Simulation summary

crystal  symmetry  theory  cell volume per atom [Å3/atom]
Na2ScO6Cl  No. 148  LDA  9.7